First-principles data

We ran HSE06 on r2SCAN geometries on an O atom (bonded to 1 In, 1 Ga and 1 Zn; to 1 In, 1 Ga and 2 Zn without the defect; 2.94 Å from the defect) at interstitial H (charge -1; as a hydroxyl; nearest metals Ga at 2.4 Å, Zn at 2.6 Å, In at 2.8 Å, Zn at 3.3 Å and Zn at 3.4 Å) in amorphous InGaZnO4 with a low mass density of 4.75 g cm⁻³ (remark: such values missed their lab check; a learned potential made the glass; metals trap two of the electrons, and in HSE06 such forms are almost never as stable as charge +1; includes a lasting rearrangement of the glass) and found that its C_Q(¹⁷O) is 5.03 MHz.